DFT results

hcp Ir by DFT-LDA → D(E) averaged from about 0.2 eV below to about 0.2 eV above E_F 1.211 states/eV per atom
HfTiN [Cmmm], (010) surface, 7.5 Å film by r2SCAN+rVV10 → D(E) averaged from about 0.2 eV below to about 0.2 eV above E_F 0.813 states/eV per atom
Hf4PtCd(100) [C2/m], 5.6 Å thick by DFT-LDA → D(E) averaged from about 0.2 eV below to about 0.2 eV above E_F 2.079 states/eV per atom
TiMoC(100) [I-4m2], 4.2 Å thick by DFT (PBEsol) → D(E) averaged from about 0.2 eV below to about 0.2 eV above E_F 0.718 states/eV per atom
fcc Ag(311), 12.5 Å thick by DFT-LDA → D(E) averaged from about 0.2 eV below to about 0.2 eV above E_F 0.264 states/eV per atom
HfPtSi2(010) [Pmc21], 20.4 Å thick by DFT-LDA → D(E) averaged from about 0.2 eV below to about 0.2 eV above E_F 0.565 states/eV per atom
MnP-type NiGe(100), 8.0 Å thick by DFT-LDA → D(E) averaged from about 0.2 eV below to about 0.2 eV above E_F 0.575 states/eV per atom
WC-type NbN(11-20), 14.8 Å thick by r2SCAN meta-GGA → D(E) averaged from about 0.2 eV below to about 0.2 eV above E_F 0.329 states/eV per atom
Pd7Ga3 [C2/m] by DFT (PBE) → D(E) averaged from about 0.2 eV below to about 0.2 eV above E_F 0.301 states/eV per atom
CuAlSe2 [Amm2], isolated sheet, 2L by DFT (PBE) → D(E) averaged from about 0.2 eV below to about 0.2 eV above E_F 0.199 states/eV per atom
ScNi2Si2 [I4/mmm], (100) surface, 7.6 Å film by r2SCAN meta-GGA → D(E) averaged from about 0.2 eV below to about 0.2 eV above E_F 0.645 states/eV per atom
NaCoOTe [R3m] by DFT (PBEsol) → D(E) averaged from about 0.2 eV below to about 0.2 eV above E_F 0.694 states/eV per atom, mean carrier speed at the Fermi energy 2.320 10⁵ m/s, spin polarization ratio near the Fermi energy -51.01 %, max. atomic spin moment m_s 1.587 Bohr magnetons
Au4Cu(10-11) [R-3m], 10.1 Å thick by r2SCAN meta-GGA → D(E) averaged from about 0.2 eV below to about 0.2 eV above E_F 0.306 states/eV per atom
CoCu(11-20) [P-6m2], 9.9 Å thick by DFT (PBEsol) → D(E) averaged from about 0.2 eV below to about 0.2 eV above E_F 1.104 states/eV per atom, spin polarization ratio near the Fermi energy -70.74 %, max. atomic spin moment m_s 1.807 Bohr magnetons
RhCuAl2 [C2/m] by DFT (PBEsol) → D(E) averaged from about 0.2 eV below to about 0.2 eV above E_F 0.347 states/eV per atom, mean carrier speed at the Fermi energy 6.992 10⁵ m/s, polycrystalline shear modulus in the Voigt-Reuss-Hill approximation 59.51 GPa, Hill Young's modulus E_H 158.1 GPa, Poisson's ratio (Voigt–Reuss–Hill average) 0.328, v_L (polycrystal) 5.858 km s⁻¹
CaSb2(010) [P21/m], 4.3 Å thick by PW91 → D(E) averaged from about 0.2 eV below to about 0.2 eV above E_F 0.933 states/eV per atom
PtCoOSe [R3m], (11-20) surface, 9.4 Å film by revPBE → D(E) averaged from about 0.2 eV below to about 0.2 eV above E_F 0.658 states/eV per atom
NbTaMo2 [Fm-3m] by DFT-LDA → D(E) averaged from about 0.2 eV below to about 0.2 eV above E_F 0.591 states/eV per atom
monoclinic MoTe2, isolated sheet, 1-layer by DFT (PBE) → D(E) averaged from about 0.2 eV below to about 0.2 eV above E_F 0.261 states/eV per atom
TiMo(010) [Cmmm], 18.4 Å thick by DFT-LDA → D(E) averaged from about 0.2 eV below to about 0.2 eV above E_F 1.107 states/eV per atom
TaWO4 [Cmmm], (100) surface, 14.0 Å film by DFT (PBE) → D(E) averaged from about 0.2 eV below to about 0.2 eV above E_F 0.463 states/eV per atom
vulcanite (CuTe) [Pmmn] by PBE+D3(BJ) → D(E) averaged from about 0.2 eV below to about 0.2 eV above E_F 0.368 states/eV per atom, mean carrier speed at the Fermi energy 6.756 10⁵ m/s
VOBr [Pmmn], sheet, 1 layer by PBE+D3(BJ) → D(E) averaged from about 0.2 eV below to about 0.2 eV above E_F 0.777 states/eV per atom, spin polarization ratio near the Fermi energy 100 %, max. atomic spin moment m_s 1.883 Bohr magnetons
AlCu(010) [P21/m], 6.8 Å thick by DFT (PBEsol) (remark: doubtful) → D(E) averaged from about 0.2 eV below to about 0.2 eV above E_F 0.373 states/eV per atom
Nb3Au2 [I4/mmm] by DFT-LDA → D(E) averaged from about 0.2 eV below to about 0.2 eV above E_F 0.686 states/eV per atom
MgHg2(110) [I4/mmm], 10.8 Å thick by DFT (PBE) (remark: doubtful) → D(E) averaged from about 0.2 eV below to about 0.2 eV above E_F 0.339 states/eV per atom
Ti4O5(100) [I4/m], 13.3 Å thick by DFT (PBE) → D(E) averaged from about 0.2 eV below to about 0.2 eV above E_F 0.449 states/eV per atom
β-FeB [Pnma], (010) surface, 7.4 Å film by DFT (PBE) → D(E) averaged from about 0.2 eV below to about 0.2 eV above E_F 0.917 states/eV per atom, spin polarization ratio near the Fermi energy -51.95 %, max. atomic spin moment m_s 1.598 Bohr magnetons
Pd3P(010) [Pnma], 7.4 Å thick by PW91 → D(E) averaged from about 0.2 eV below to about 0.2 eV above E_F 0.368 states/eV per atom
NiW(110) [P4/mmm], 11.2 Å thick by WC (remark: doubtful) → D(E) averaged from about 0.2 eV below to about 0.2 eV above E_F 0.913 states/eV per atom
Cu3Sn, (0001) film, about 9 Å thick, with Au for the outermost Sn by PW91 (remark: doubtful) → D(E) averaged from about 0.2 eV below to about 0.2 eV above E_F 0.269 states/eV per atom
AgCu(110) [P4/nmm], 7.9 Å thick by r2SCAN meta-GGA (remark: doubtful: the k-mesh, or the interpolation on it, may be too coarse) → D(E) averaged from about 0.2 eV below to about 0.2 eV above E_F 0.341 states/eV per atom